Calculated properties

DFT (PBEsol) predicts that a ferroelectric orthorhombic HfO₂(1 1 0) slab (10.9 Å slab) has a surface formation energy of 1.64 J m⁻².
HISS gives Ta₈B₁₅P (P6̄m2) a N(E) within ~0.4 eV of EF of 0.278 states/eV per atom.
DFT (PBEsol) gives a tungsten atom occupying a niobium lattice site (W_Nb) in NbGe₂ (P3₂12) (site fraction 1/9) a ΔE_sub of 1.38 eV.
r2SCAN+rVV10+SOC gives a Hf₂Rh₆C(1 1 1) slab (Fm3̄m) (18.3 Å slab) a work function φ of 5.26 eV.
r2SCAN+D3(BJ)+SOC predicts that a cadmium atom occupying a gold lattice site (Cd_Au) (8-fold site) in Zr₄NbAu₃ (P4/mmm) (site fraction 1/12) (remark: doubtful: it includes the strain energy of another functional's geometry) has a ΔE_sub of 0.95 eV.
MACE-MPA-0 (machine-learned potential) gives a mercury atom occupying a zinc lattice site (Hg_Zn) (next to 6 Pd and 8 Zn) in Pd₂Zn₃ (R3̄m) (site fraction 1/21) a ΔE_sub of 0.97 eV.
r2SCAN+rVV10 gives Fe substituting for Ir in MgIrP (P21/c) (1 in 8) a N(E) within ~0.4 eV of EF of 0.275 states/eV per atom.
rMS-RPBEl gives a neutral phosphorus-on-niobium antisite (P_Nb) (site 2 of 5) in Ta₃Nb₅P₈ (Cm) (32 atoms per supercell) a N(E) within ~0.4 eV of EF of 0.335 states/eV per atom.
r2SCAN+rVV10 gives a two-dimensional structure of AgC₂S₂O₆F₆ (P1̄) (1-layer-thick film) a cleavage energy Ecl of 0.15 J m⁻².
HSE06+D3(BJ) gives In₄Ga₄Se₇Te (Pm) a calculated widest band gap in the vicinity of the Fermi level of 1.265 eV and a calculated ε(lowest unoccupied) − ε(highest occupied) of 1.265 eV.
DFT-LDA predicts that V2W2BC3 (Cm) (remark: doubtful: it includes the strain energy of another functional's geometry) has a formation enthalpy of -0.03 eV/atom.
r2SCAN meta-GGA predicts that Ag substituting for Se (site 2 of 3) in HfSe3 (P21/m) (1 in 24) (remark: doubtful: it includes the strain energy of another functional's geometry) has a ΔE_sub of 0.52 eV.
r2SCAN meta-GGA predicts that PdAuAg (C2) has a V/N of 16.5 Å^3/atom.
DFT (PBEsol) predicts that CaZnSbH (R3̄m) has a formation enthalpy of -0.54 eV/atom.
r2SCAN+D3(BJ) predicts that the (11-20) surface of Ti2NAs (R3m) (4.7 Å film) has an ionization potential (IP) of 4.17 eV.
DFT (PBEsol) gives a HoOF(101̄1) slab (R3̄m) (9.7 Å slab) a magnetic moment of 1.33 Bohr magnetons per atom.
HSE06 hybrid DFT gives Zr₃InC (Pm3̄m) a compression modulus of 144 GPa.
DFT (PBEsol) predicts that a neutral aluminum-on-ruthenium antisite (Al_Ru) in MnRuNiAl (F4̄3m) (32 atoms per supercell) has a N(E) within ~0.4 eV of EF of 0.665 states/eV per atom, a spin polarization near the Fermi level of 36.42 %, a total spin magnetic moment of the cell of 31.93 μ_B and a maximum atom-resolved spin moment of 3.190 μ_B.
HSE06 hybrid DFT predicts that KNaC₂ (Pnma) has a calculated widest band gap in the vicinity of the Fermi level of 5.490 eV and a calculated ε(lowest unoccupied) − ε(highest occupied) of 5.490 eV.
PET-OMat-S (machine-learned potential) predicts that a WPt₅Zn₄(1 1 0) slab (P4/mmm) (3.9 Å slab) has a surface formation energy of 1.67 J m⁻².
r2SCAN meta-GGA predicts that a selenium atom occupying a sulfur lattice site (Se_S) (4-fold site) in Ta₉Ni₂S₆ (P6̄2m) (doped with 5.56% selenium) has a N(E) within ~0.4 eV of EF of 0.418 states/eV per atom.
HSE06+D3(BJ) predicts that a neutral vacant oxygen site (Va_O) in HgO (C2/c) (36-atom host supercell, Hg-rich regime) (remark: doubtful: it includes the strain energy of another functional's geometry) has a ΔEf of 0.57 eV.
AM05 predicts that Sc₃Au₃Zn₂Sn (Amm2) has a calculated band-gap energy of 0.00 eV.
DFT (PBEsol) gives a SrPd₂Al(101̄0) slab (R3̄m) (10.0 Å slab) (remark: doubtful) a N(E) within ~0.2 eV of EF of 0.500 states/eV per atom.